Computed values

Formula; Case; Functional; Remark; Result
Ta-doped In₂O₃ (Ia-3, 9.5×10²⁰ cm⁻³, 3.12% of In sites substituted); ordered array of neutral impurities, 6 nearest-neighbor O, pure host's r2SCAN lattice, local symmetry 2, spin-orbit coupling neglected; HSE06 on r2SCAN geometries; "not checked against measurements; another form is close in energy, and other methods may prefer it"; "mean energy of the second-lowest Ta d level in the conduction band (above the valence band edge) 5.86 eV; bottom of the second-lowest Ta d level in the conduction band (above the valence band edge) 5.83 eV; top of the second-lowest Ta d level in the conduction band (above the valence band edge) 5.88 eV; filling of the second-lowest Ta d level in the conduction band 0.0 %; share on Ta of the second-lowest Ta d level in the conduction band 40 %"
adsorbate-free W(110) against non-crystalline Si₃N₄ with 4.3 NH₂ and 4.3 NH per square nanometre; "initial uptake of (cyclopentadienyl)trimethoxohafnium after the inhibitor aniline (100 Pa; a layer with a one-molecule gap in each cell wherever it stays), 10 Pa precursor partial pressure"; transition-state theory on optB88-vdW//r2SCAN+rVV10 (no better than guessing on published processes); "r2SCAN+rVV10 missed its lab check on sticking probabilities; first steps on ideal surfaces, not a film's selectivity; one patch of a glass that a learned potential made; the slab has a lower form; this approach missed its lab check on selectivity; uptake on W(110) may be too high"; "log10 of the uptake rate on W(110) over that on Si3N4 (150 °C) 3.2; log10 of the uptake rate on W(110) over that on Si3N4 (250 °C) 3.8; log10 of the uptake rate on W(110) over that on Si3N4 (350 °C) 4.5"
amorphous Ga2O3; "Ga atom (with a share of the trapped electrons; neighbours O at 1.86, 1.93 and 2.11 Å; H at 2.04 Å; nearest metal Ga at 2.44 Å; 1.5 Å from the defect) at an O vacancy holding one H (charge -1; as H on metal; the missing O was bonded to 3 Ga; nearest metals Ga at 1.5 Å, Ga at 1.7 Å, Ga at 2.2 Å, Ga at 2.9 Å and Ga at 3.4 Å)"; r2SCAN; "not checked against measurements; a learned potential made the glass; metals trap two of the electrons, and in HSE06 such forms are almost never as stable as charge +1; includes a lasting rearrangement of the glass; without the cell's charged background, about 0.2 eV higher per unit of positive charge; with the core hole its sign may differ"; "initial-state Ga 1s binding-energy shift (relative to its element's mean in the defect-free film) 0.10 eV; initial-state Ga 1s binding-energy shift (relative to the same atom without the defect) 0.21 eV"
intact N₂ molecule in the interstitial space of amorphous In–Ga–Zn oxide (In/Ga/Zn = 2/1/2); site next to a void, relaxing at q = 0 to an N₂ molecule with no N–metal bonds, Fermi level at the CBM, referenced to gas-phase N₂; DD-PBE0; "a learned potential made the glass; not checked against measurements; without dispersion; one site in one model"; formation energy (charge 0) 1.20 eV
amorphous phase of In-Ga-Zn-O with 3:1:2 cation stoichiometry; "In atom (bonded to 5 O; 2.72 Å from the defect) at interstitial H (charge +1; as a hydroxyl; nearest metals In at 2.6 Å, In at 2.6 Å, In at 2.7 Å, Ga at 2.8 Å and Ga at 2.9 Å)"; LAK on r2SCAN geometries; "such values missed their lab check, which had only other elements; a learned potential made the glass"; quadrupole coupling C_Q of ¹¹⁵In 211 MHz
breakdown of SiHN(CH₃)₂ already adsorbed on tungsten (110) into N(CH₃)₂* and SiH*; -; r2SCAN+rVV10//rev-vdW-DF2; the same calculation in rev-vdW-DF2 missed its lab check; activation barrier from the adsorbed reactant 0.33 eV
gaseous MoCp; name: (cyclopentadienyl)molybdenum; ωB97X-D3(BJ); -; zero-point energy 2.249 eV
m-HfO₂ (001) slab in vacuum (P21/c, 6 cation layers); adsorbate density 1 HF/26 Å² on each face; one-shot HSE06 on r2SCAN+rVV10 orbitals and geometries; "not checked against measurements; sensitive to the arrangement of H; the k-mesh can miss a band edge"; electron affinity (from the bulk band edge, mean of both faces) 2.85 eV